Calculated properties

Mn3CoCu2Al6 [P4/mmm], at 5 GPa by DFT (PBEsol) => relative volume change -3.329 %